Calculated properties

r²SCAN gives AuC2SbZr4 (P-6m2, no. 187) a first-neighbor distance r(Zr–C) of 2.32 angstrom, a first-neighbor distance r(Zr–Au) of 2.95 angstrom and a first-neighbor distance r(Zr–Sb) of 3.03 angstrom.

r²SCAN gives the Ba-Co-Ga-Al compound BaCo2Ga6Al3 (P6/mmm, no. 191) a 4p orbital population per Ga atom (occupied states) of 2.3, a gallium 4p band centre (filled states only, Fermi level at zero) of -3.56 eV, a 3p orbital population per Al atom (occupied states) of 2.0 and an aluminum 3p band centre (filled states only, Fermi level at zero) of -4.41 eV.

r²SCAN+rVV10 gives TlTeF5 (Pnma) a 6s orbital population per Tl atom (occupied states) of 1.9, an occupied Tl 6s band centre relative to the VBM of -1.58 eV, a 6p orbital population per Tl atom (occupied states) of 0.4, an occupied Tl 6p band centre relative to the VBM of -3.47 eV, a 5s orbital population per Te atom (occupied states) of 1.6 and an occupied Te 5s band centre relative to the VBM of -7.88 eV.

r²SCAN predicts that the Nb-Au-Al compound Nb2AuAl (I4/mmm, no. 139) has a real relative permittivity (n² − k²) at 633 nm of 3.5 and an Im(ε) at 633 nm of 26.